Computed values

1. reaction Ru(dmpd)2(g) + 3 CH3CH2OH(g) → Ru(s) + 3 CH3CHO(g) + 7 C2H4(g), dmpd: 2,4-dimethylpentadienyl: RPBE//rev-vdW-DF2 (remark: this method missed its lab check, putting depositions too far uphill) ΔE_elec of reaction 3.07 eV, Gibbs reaction energy at 200 °C, all gases at 1 bar each -2.57 eV, Gibbs reaction energy at 300 °C, all gases at 1 bar each -3.60 eV, Gibbs reaction energy at 400 °C, all gases at 1 bar each -4.61 eV
2. reaction Ni(CH2CHCH2)Cp(g) + 2 SiH4(g) → NiSi2(s) + 4 C2H2(g) + 5 H2(g): r2SCAN+rVV10//rev-vdW-DF2 (remark: this method missed its lab check, putting depositions too far uphill) ΔE_elec of reaction 7.30 eV, Gibbs reaction energy at 200 °C, all gases at 1 bar each 2.77 eV, Gibbs reaction energy at 300 °C, all gases at 1 bar each 1.95 eV, Gibbs reaction energy at 400 °C, all gases at 1 bar each 1.12 eV
3. reaction Co(EtCp)2(g) → Co(s) + 5/3 cyclo[C(CHCH3)CHCHCHCH](g) + 7/6 C2H4(g): RPBE//rev-vdW-DF2 (remark: this method missed its lab check, putting depositions too far uphill) ΔE_elec of reaction 1.32 eV, Gibbs reaction energy at 200 °C, all gases at 1 bar each -0.35 eV, Gibbs reaction energy at 300 °C, all gases at 1 bar each -0.66 eV, Gibbs reaction energy at 400 °C, all gases at 1 bar each -0.98 eV
4. Mo(CO)6(g) + 2 SiH3N(CH3)2(g) → MoSi2(s) + 2 HN(CH3)2(g) + 6 CO(g) + 2 H2(g): optB88-vdW//rev-vdW-DF2 (remark: this method missed its lab check, putting depositions too far uphill) ΔE_elec of reaction 4.29 eV, Gibbs reaction energy at 200 °C, all gases at 1 bar each -0.37 eV, Gibbs reaction energy at 300 °C, all gases at 1 bar each -1.28 eV, Gibbs reaction energy at 400 °C, all gases at 1 bar each -2.18 eV
5. reaction 31 NiCp2(g) + 6 Si2Cl6(g) + 49 H2(g) → Ni31Si12(s) + 62 CpH(g) + 36 HCl(g): r2SCAN+rVV10//rev-vdW-DF2 (remark: this method missed its lab check, putting depositions too far uphill) ΔE_elec of reaction -9.62 eV, Gibbs reaction energy at 200 °C, all gases at 1 bar each -18.13 eV, Gibbs reaction energy at 300 °C, all gases at 1 bar each -20.77 eV, Gibbs reaction energy at 400 °C, all gases at 1 bar each -23.11 eV
6. the reaction MoCp(CO)2(NO)(g) + 3/2 O2(g) → Mo(s) + HCN(g) + 6 CO(g) + 2 H2(g): r2SCAN+rVV10//rev-vdW-DF2 (remark: this method missed its lab check, putting depositions too far uphill) ΔE_elec of reaction 1.12 eV, Gibbs reaction energy at 200 °C, all gases at 1 bar each -4.20 eV, Gibbs reaction energy at 300 °C, all gases at 1 bar each -5.15 eV, Gibbs reaction energy at 400 °C, all gases at 1 bar each -6.11 eV
7. reaction Ti(N(CH3)2)4(g) + 2 SiCl4(g) + 2 H2(g) → TiSi2(s) + 4 CH3NCH2(g) + 8 HCl(g): optB88-vdW//rev-vdW-DF2 (remark: this method missed its lab check, putting depositions too far uphill) ΔE_elec of reaction 11.56 eV, Gibbs reaction energy at 200 °C, all gases at 1 bar each 5.92 eV, Gibbs reaction energy at 300 °C, all gases at 1 bar each 4.89 eV, Gibbs reaction energy at 400 °C, all gases at 1 bar each 3.85 eV
8. reaction 3/2 RhSi(s) + Rh(CH2CHCH2)3(g) → 1/2 Rh5Si3(s) + 21/4 C(s) + 15/4 CH4(g): rev-vdW-DF2 (remark: this method missed its lab check, putting depositions too far uphill) ΔE_elec of reaction -5.80 eV, Gibbs reaction energy at 200 °C, all gases at 1 bar each -7.54 eV, Gibbs reaction energy at 300 °C, all gases at 1 bar each -7.87 eV, Gibbs reaction energy at 400 °C, all gases at 1 bar each -8.18 eV
9. reaction Ir(cod)Cp(g) + 35/4 CH3OH(g) → Ir(s) + 35/4 CO(g) + 13 CH4(g), cod: 1,5-cyclooctadiene: rev-vdW-DF2 (remark: this method missed its lab check, putting depositions too far uphill) ΔE_elec of reaction -0.53 eV, Gibbs reaction energy at 200 °C, all gases at 1 bar each -10.06 eV, Gibbs reaction energy at 300 °C, all gases at 1 bar each -11.77 eV, Gibbs reaction energy at 400 °C, all gases at 1 bar each -13.46 eV
10. the reaction 1/2 [RhCl3]2(g) + 3/2 H2(g) → Rh(s) + 3 HCl(g): r2SCAN+rVV10//rev-vdW-DF2 (remark: this method missed its lab check, putting depositions too far uphill) ΔE_elec of reaction -1.63 eV, Gibbs reaction energy at 200 °C, all gases at 1 bar each -2.24 eV, Gibbs reaction energy at 300 °C, all gases at 1 bar each -2.37 eV, Gibbs reaction energy at 400 °C, all gases at 1 bar each -2.49 eV
11. reaction 2/3 AlH3(N(CH3)3)(g) + 1/2 [NiCl2]2(g) → Ni(s) + 2/3 AlCl3(g) + 2/3 N(CH3)3(g) + H2(g): optB88-vdW//rev-vdW-DF2 (remark: this method missed its lab check, putting depositions too far uphill) ΔE_elec of reaction -2.79 eV, Gibbs reaction energy at 200 °C, all gases at 1 bar each -3.35 eV, Gibbs reaction energy at 300 °C, all gases at 1 bar each -3.45 eV, Gibbs reaction energy at 400 °C, all gases at 1 bar each -3.56 eV
12. reaction Co(acac)2(g) + 2 SiH2I2(g) → CoSi2(s) + 2 CH3CCH(g) + 2 HCHO(g) + 2 CO(g) + H2(g) + 4 HI(g), acac: acetylacetonate: optB88-vdW//rev-vdW-DF2 (remark: this method missed its lab check, putting depositions too far uphill) ΔE_elec of reaction 9.63 eV, Gibbs reaction energy at 200 °C, all gases at 1 bar each 3.07 eV, Gibbs reaction energy at 300 °C, all gases at 1 bar each 1.89 eV, Gibbs reaction energy at 400 °C, all gases at 1 bar each 0.72 eV
13. reaction 3/4 CoSi(s) + SiH3Cl(g) → 3/4 CoSi2(s) + 1/4 SiCl4(g) + 3/2 H2(g): rev-vdW-DF2 (remark: not checked against measurements) ΔE_elec of reaction -0.33 eV, Gibbs reaction energy at 200 °C, all gases at 1 bar each -0.67 eV, Gibbs reaction energy at 300 °C, all gases at 1 bar each -0.73 eV, Gibbs reaction energy at 400 °C, all gases at 1 bar each -0.79 eV
14. reaction Ta((CH3)3CN)(N(CH3)2)3(g) + 3 Al(CH3)3(g) → Al3Ta(s) + CH3C(CH2)CH3(g) + 3 CH3NCH2(g) + 5/4 C2H4(g) + HCN(g) + 3/2 H2(g) + 11/2 CH4(g): RPBE//rev-vdW-DF2 (remark: this method missed its lab check, putting depositions too far uphill) ΔE_elec of reaction 2.39 eV, Gibbs reaction energy at 200 °C, all gases at 1 bar each -3.49 eV, Gibbs reaction energy at 300 °C, all gases at 1 bar each -4.58 eV, Gibbs reaction energy at 400 °C, all gases at 1 bar each -5.66 eV
15. reaction Rh(acac)(CO)2(g) + 2 Al(CH3)2Cl(g) → RhAl(s) + Al(CH3)Cl2(g) + CH3CCC(CH3)O(g) + C2H2(g) + 3 CO(g) + 4 H2(g), acac: acetylacetonate: RPBE//rev-vdW-DF2 (remark: this method missed its lab check, putting depositions too far uphill) ΔE_elec of reaction 6.12 eV, Gibbs reaction energy at 200 °C, all gases at 1 bar each 0.77 eV, Gibbs reaction energy at 300 °C, all gases at 1 bar each -0.14 eV, Gibbs reaction energy at 400 °C, all gases at 1 bar each -1.05 eV
16. the reaction Ru(dmbd)(CO)3(g) → Ru(s) + 5 C(s) + 3/2 CO2(g) + 5/2 CH4(g), dmbd: 2,3-dimethylbutadiene: r2SCAN+rVV10//rev-vdW-DF2 (remark: this method missed its lab check, putting depositions too far uphill) ΔE_elec of reaction -3.36 eV, Gibbs reaction energy at 200 °C, all gases at 1 bar each -5.02 eV, Gibbs reaction energy at 300 °C, all gases at 1 bar each -5.33 eV, Gibbs reaction energy at 400 °C, all gases at 1 bar each -5.63 eV
17. reaction Co(iPr-dad)2(g) + Al(CH3)3(g) → CoAl(s) + 5 CH3CCH(g) + 4 HCN(g) + 17/2 H2(g), iPr-dad: 1,4-diisopropyl-1,4-diazabutadiene: RPBE//rev-vdW-DF2 (remark: this method missed its lab check, putting depositions too far uphill) ΔE_elec of reaction 14.80 eV, Gibbs reaction energy at 200 °C, all gases at 1 bar each 1.67 eV, Gibbs reaction energy at 300 °C, all gases at 1 bar each -0.57 eV, Gibbs reaction energy at 400 °C, all gases at 1 bar each -2.82 eV
18. reaction 3 Rh(CH2CHCH2)(CO)2(g) + 4 SiH4(g) → Rh3Si4(s) + 3 CH3CHCH2(g) + 6 CO(g) + 13/2 H2(g): r2SCAN+rVV10//rev-vdW-DF2 (remark: this method missed its lab check, putting depositions too far uphill) ΔE_elec of reaction -3.80 eV, Gibbs reaction energy at 200 °C, all gases at 1 bar each -9.04 eV, Gibbs reaction energy at 300 °C, all gases at 1 bar each -10.08 eV, Gibbs reaction energy at 400 °C, all gases at 1 bar each -11.11 eV